DFT results

the reactant complex of the gas-phase reaction Si(CH3)2(N(CH3)2)2 + Si(OH)(CH3)(OSiH3)2 → Si(CH3)(OSiH3)2(OSi(CH3)2(N(CH3)2)) + HN(CH3)2 (singlet; second reactant: a molecular model of a silanol beside a methyl; surface modeled: a low-k organosilicate) was studied in ωB97X-D3(BJ), where its entropy at 298 K and 1 bar relative to the separated reactants equals -206.3 J/(mol K) and its total Hirshfeld charge on the first reactant's atoms equals 0.15 e.

Within ωB97X-D3(BJ), the product complex of the gas-phase reaction Si(CH3)3(N(CH3)2) + Si(OCH3)(OSiH3)3 → Si(CH3)3(OCH3) + Si(OSiH3)3(N(CH3)2) (singlet; second reactant: a molecular model of a methoxy group; surface modeled: silica) is found to have an entropy at 298 K and 1 bar relative to the separated reactants of -212.1 J/(mol K) and a total Hirshfeld charge on the first reactant's atoms of 0.12 e.

Within ωB97X-D3(BJ), the product complex of the gas-phase protolysis Ru(EtCp)(dmpd) + N2H4 → Ru(NH2NH)(EtCp) + Hdmpd (singlet; Hdmpd: 2,4-dimethyl-1,3-pentadiene, dmpd: 2,4-dimethylpentadienyl) is found to have an entropy at 298 K and 1 bar relative to the separated reactants of -174.7 J/(mol K) and a total Hirshfeld charge on the first reactant's atoms of -0.01 e.

Within ωB97X-D3(BJ), the gas-phase MoOF4···Si(OOH)(OSiH3)3 reactant complex leading to MoO(OOSi(OSiH3)3)F3 + HF (singlet; second reactant: a molecular model of a hydroperoxide; surface modeled: silica) is found to have an entropy at 298 K and 1 bar relative to the separated reactants of -192.7 J/(mol K), a Mo-O distance (additional bond between the two reactants) of 2.39 Å, a Mo-O Mayer bond order (additional bond between the two reactants) of 0.24 and a total Hirshfeld charge on the first reactant's atoms of -0.04 e.

Within ωB97X-D3(BJ), the product complex of the gas-phase reaction Hf(N(CH3)2)4 + SiH3NHSiH3 → Hf(N(SiH3)2)(N(CH3)2)3 + HN(CH3)2 (singlet; second reactant: a molecular model of an imide bridge; surface modeled: silicon nitride) is found to have an entropy at 298 K and 1 bar relative to the separated reactants of -218.9 J/(mol K), a Hf-Si distance (additional bond between the two reactants) of 3.13 Å, a Hf-Si Mayer bond order (additional bond between the two reactants) of 0.14 and a total Hirshfeld charge on the first reactant's atoms of 0.23 e.

Within ωB97X-D3(BJ), the reactant complex of the gas-phase abstraction TaF5 + SiH3 → TaF4 + SiH3F (doublet) is found to have an entropy at 298 K and 1 bar relative to the separated reactants of -126.0 J/(mol K), a Ta-Si distance (additional bond between the two reactants) of 3.03 Å, a Ta-Si Mayer bond order (additional bond between the two reactants) of 0.29, a total Hirshfeld charge on the first reactant's atoms of -0.19 e and a net spin population on the first reactant's atoms of 0.32.

the reactant complex of the gas-phase ligand exchange Ru(EtCp)(dmpd) + Al(CH3)3 → Ru(dmpd)(CH3) + Al(EtCp)(CH3)2 (singlet; dmpd: 2,4-dimethylpentadienyl) was studied in ωB97X-D3(BJ), where its entropy at 298 K and 1 bar relative to the separated reactants equals -200.0 J/(mol K), its Ru-Al distance (additional bond between the two reactants) equals 2.89 Å, its Ru-Al Mayer bond order (additional bond between the two reactants) equals 0.13 and its total Hirshfeld charge on the first reactant's atoms equals 0.37 e.

the reactant complex of the gas-phase ligand exchange ZnCl2 + SiH3N(CH3)2 → Zn(N(CH3)2)Cl + SiH3Cl (singlet) was studied in ωB97X-D3(BJ), where its entropy at 298 K and 1 bar relative to the separated reactants equals -157.9 J/(mol K) and its total Hirshfeld charge on the first reactant's atoms equals -0.20 e.

an intermediate of the gas-phase ligand exchange Pt(MeCp)(CH3)3 + AlCl3 → Pt(CH3)3Cl + Al(MeCp)Cl2 (singlet, with both the old and the new bonds) was studied in ωB97X-D3(BJ), where its entropy at 298 K and 1 bar relative to the separated reactants equals -197.6 J/(mol K), its Pt-Cl distance (additional bond between the two reactants) equals 2.60 Å, its Pt-Cl Mayer bond order (additional bond between the two reactants) equals 0.26 and its total Hirshfeld charge on the first reactant's atoms equals 0.17 e.

a ligand-transfer intermediate in the gas-phase reaction MoOCl4 + AlH(CH3)2 → MoH(O)Cl3 + Al(CH3)2Cl (singlet, with both the old and the new bonds) was studied in ωB97X-D3(BJ) (ωB97X-V for some structures), where its entropy at 298 K and 1 bar relative to the separated reactants equals -158.7 J/(mol K).

Within ωB97X-D3(BJ), the product complex of the gas-phase protolysis Ru(C2H5)Cp(CO)2 + HI → Ru(C2H5)I(CO)2 + CpH (singlet) is found to have an entropy at 298 K and 1 bar relative to the separated reactants of -148.5 J/(mol K) and a total Hirshfeld charge on the first reactant's atoms of 0.23 e.

the reactant complex of the gas-phase ligand exchange Ir(acac)(CO)2 + Al(C2H5)3 → Ir(C2H5)(CO)2 + Al(C2H5)2(acac) (singlet; acac: acetylacetonate) was studied in ωB97X-D3(BJ), where its entropy at 298 K and 1 bar relative to the separated reactants equals -199.8 J/(mol K) and its total Hirshfeld charge on the first reactant's atoms equals 0.34 e.

Within ωB97X-D3(BJ), the pre-reaction complex of the gas-phase ligand exchange CuCl + Zn(C2H5)2 → Cu(C2H5) + Zn(C2H5)Cl (singlet) is found to have an entropy at 298 K and 1 bar relative to the separated reactants of -143.6 J/(mol K), a Cu-Zn distance (additional bond between the two reactants) of 2.38 Å, a Cu-Zn Mayer bond order (additional bond between the two reactants) of 0.33, a Cu-H distance (additional bond between the two reactants) of 2.00 Å, a Cu-H Mayer bond order (additional bond between the two reactants) of 0.12 and a total Hirshfeld charge on the first reactant's atoms of -0.16 e.

Within ωB97X-D3(BJ), the reactant complex of the gas-phase ligand exchange Ni(CH2CHCH2)Cp + AlCl3 → NiCpCl + Al(CH2CHCH2)Cl2 (singlet) (remark: spin-contaminated) is found to have an entropy at 298 K and 1 bar relative to the separated reactants of -182.2 J/(mol K), a Ni-Al distance (additional bond between the two reactants) of 2.62 Å, a Ni-Al Mayer bond order (additional bond between the two reactants) of 0.24, a C-Al distance (additional bond between the two reactants) of 2.67 Å and a total Hirshfeld charge on the first reactant's atoms of 0.34 e.

the product complex of the gas-phase protolysis Ti(N(CH3)2)4 + HCOOH → Ti(N(CH3)2)3(HCOO) + HN(CH3)2 (singlet) was studied in ωB97X-D3(BJ), where its entropy at 298 K and 1 bar relative to the separated reactants equals -196.4 J/(mol K) and its total Hirshfeld charge on the first reactant's atoms equals 0.14 e.

the product complex of the gas-phase ligand exchange Pt(MeCp)(CH3)3 + AlH3 → PtH(CH3)3 + AlH2(MeCp) (singlet) was studied in ωB97X-D3(BJ), where its entropy at 298 K and 1 bar relative to the separated reactants equals -163.4 J/(mol K), its Pt-Al distance (additional bond between the two reactants) equals 2.47 Å, its Pt-Al Mayer bond order (additional bond between the two reactants) equals 0.40, its Pt-H distance (additional bond between the two reactants) equals 1.74 Å, its Pt-H Mayer bond order (additional bond between the two reactants) equals 0.43 and its C-Al distance (additional bond between the two reactants) equals 2.05 Å.

Within ωB97X-D3(BJ), the product complex (PC) for TiCl4 + N2H4 → Ti(NH2NH)Cl3 + HCl (protolysis, gas phase) (singlet) is found to have an entropy at 298 K and 1 bar relative to the separated reactants of -130.2 J/(mol K) and a total Hirshfeld charge on the first reactant's atoms of -0.24 e.

the reactant complex of the gas-phase oxidative addition Ir(C2H4)(acac) + NH3 → IrH(C2H4)(acac)(NH2) (singlet; acac: acetylacetonate) was studied in ωB97X-D3(BJ), where its entropy at 298 K and 1 bar relative to the separated reactants equals -149.3 J/(mol K) and its total Hirshfeld charge on the first reactant's atoms equals -0.29 e.

Within ωB97X-D3(BJ), the pre-reaction complex of the gas-phase ligand exchange SiH3N(CH3)2 + AlCl3 → SiH2ClN(CH3)2 + AlHCl2 (singlet) is found to have an entropy at 298 K and 1 bar relative to the separated reactants of -180.5 J/(mol K), a N-Al distance (additional bond between the two reactants) of 1.98 Å, a N-Al Mayer bond order (additional bond between the two reactants) of 0.62 and a total Hirshfeld charge on the first reactant's atoms of 0.31 e.

the pre-reactive complex in the gas-phase reaction of MoOF4 with HOSiH2OSiH2OH to give MoO(OSiH2OSiH2OH)F3 and HF (singlet; second reactant: a molecular model of a pair of neighbouring silanols; surface modeled: silica) was studied in ωB97X-D3(BJ), where its entropy at 298 K and 1 bar relative to the separated reactants equals -176.9 J/(mol K) and its total Hirshfeld charge on the first reactant's atoms equals -0.07 e.

Within ωB97X-D3(BJ), an intermediate of the gas-phase reaction Ru(cyclo[CHCHCHCHN])(EtCp) + Si(NH2)4 → Ru(EtCp)(NH2) + Si(NH2)3(cyclo[NCHCHCHCH]) (singlet, whose only reacting bonds are the old Si-N and the new Ru-N; second reactant: a molecular model of an amino group; surface modeled: silicon nitride) is found to have an entropy at 298 K and 1 bar relative to the separated reactants of -171.9 J/(mol K) and a total Hirshfeld charge on the first reactant's atoms of -0.08 e.

the reactant complex of the gas-phase abstraction Ru(dmpd)2 + H → Ru(CH3C(CH2)CHC(CH2)CH2)(dmpd) + H2 (doublet; dmpd: 2,4-dimethylpentadienyl) was studied in ωB97X-D3(BJ), where its entropy at 298 K and 1 bar relative to the separated reactants equals -77.7 J/(mol K), its Ru-H distance (additional bond between the two reactants) equals 1.57 Å, its Ru-H Mayer bond order (additional bond between the two reactants) equals 0.82, its total Hirshfeld charge on the first reactant's atoms equals 0.05 e and its net spin population on the first reactant's atoms equals 0.99.

the reactant complex of the gas-phase oxidative addition Ru(CH3)Cp(CO) + SiH2Cl2 → RuH(SiHCl2)(CH3)Cp(CO) (singlet) was studied in ωB97X-D3(BJ), where its entropy at 298 K and 1 bar relative to the separated reactants equals -196.6 J/(mol K), its Ru-Cl distance (additional bond between the two reactants) equals 2.39 Å, its Ru-Cl Mayer bond order (additional bond between the two reactants) equals 0.72, its C-Si distance (shorter additional bond between the two reactants) equals 2.66 Å, its C-Si Mayer bond order (shorter additional bond between the two reactants) equals 0.16 and its C-Si distance (longer additional bond between the two reactants) equals 2.90 Å.

the reactant complex of the gas-phase reaction CH3CH2OH + Si(O)(OSiH3)2 → Si(OH)(OSiH3)2(OCH2CH3) (singlet; second reactant: a molecular model of a silanone, which is an Si=O; surface modeled: silica) was studied in ωB97X-D3(BJ), where its entropy at 298 K and 1 bar relative to the separated reactants equals -173.2 J/(mol K) and its total Hirshfeld charge on the first reactant's atoms equals 0.39 e.

the reactant complex of the gas-phase reaction HfCp2Cl2 + SiH(OSiH3)3 → Hf(Si(OSiH3)3)CpCl2 + CpH (singlet; second reactant: a molecular model of a hydride; surface modeled: silica) was studied in ωB97X-D3(BJ), where its entropy at 298 K and 1 bar relative to the separated reactants equals -177.7 J/(mol K) and its total Hirshfeld charge on the first reactant's atoms equals 0.12 e.

Within ωB97X-D3(BJ), the pre-reactive complex in the gas-phase reaction of SiCl3(CH2CH2CH3) with Si(O)(OSiH3)3 to give SiCl3(CH2CHCH3) and Si(OH)(OSiH3)3 (doublet; second reactant: a molecular model of a non-bridging oxygen, which is an Si-O radical; surface modeled: silica) is found to have an entropy at 298 K and 1 bar relative to the separated reactants of -205.9 J/(mol K), a total Hirshfeld charge on the first reactant's atoms of 0.11 e and a net spin population on the first reactant's atoms of 0.04.

an intermediate of the gas-phase abstraction MoO2I2 + SiH3 → MoO2I + SiH3I (doublet, with both the old and the new bonds, off the path) was studied in ωB97X-D3(BJ), where its entropy at 298 K and 1 bar relative to the separated reactants equals -140.2 J/(mol K), its total Hirshfeld charge on the first reactant's atoms equals -0.16 e and its net spin population on the first reactant's atoms equals 0.97.

the pre-reactive complex in the gas-phase reaction of Si(OCH3)3(CH2CH2CH3) with HOSiH2OSiH2OH to give Si(OCH3)2(CH2CH2CH3)(OSiH2OSiH2OH) and CH3OH (singlet; path: proton relay through the neighboring OH; second reactant: a molecular model of a pair of neighbouring silanols; surface modeled: silica) was studied in ωB97X-D3(BJ), where its entropy at 298 K and 1 bar relative to the separated reactants equals -190.6 J/(mol K) and its total Hirshfeld charge on the first reactant's atoms equals 0.20 e.

a ligand-transfer intermediate in the gas-phase reaction NbF5 + AlI3 → NbF4I + AlFI2 (singlet, with both the old and the new bonds) was studied in ωB97X-D3(BJ), where its entropy at 298 K and 1 bar relative to the separated reactants equals -167.0 J/(mol K) and its total Hirshfeld charge on the first reactant's atoms equals 0.00 e.

the prereaction complex in the gas-phase formation of Mo(OSi(OSiH3)3)(OH)Cl4 from MoOCl4 and Si(OH)(OSiH3)3 (singlet; second reactant: a molecular model of a lone silanol; surface modeled: silica) was studied in ωB97X-D3(BJ), where its entropy at 298 K and 1 bar relative to the separated reactants equals -202.2 J/(mol K) and its total Hirshfeld charge on the first reactant's atoms equals 0.00 e.

Within ωB97X-D3(BJ), a ligand-transfer intermediate in the gas-phase reaction IrF6 + SiCl4 → IrClF5 + SiCl3F (quartet, whose only reacting bonds are the old Ir-F and the new Si-F) is found to have an entropy at 298 K and 1 bar relative to the separated reactants of -104.8 J/(mol K), a total Hirshfeld charge on the first reactant's atoms of -0.29 e and a net spin population on the first reactant's atoms of 2.04.

the reactant complex for the gas-phase reaction of SiCl3(CH2CH2CH3) with Si(OOH)(OSiH3)3 to give Si(OSiH3)3(OOSiCl2(CH2CH2CH3)) and HCl (singlet; second reactant: a molecular model of a hydroperoxide; surface modeled: silica) was studied in ωB97X-D3(BJ), where its entropy at 298 K and 1 bar relative to the separated reactants equals -186.6 J/(mol K) and its total Hirshfeld charge on the first reactant's atoms equals 0.05 e.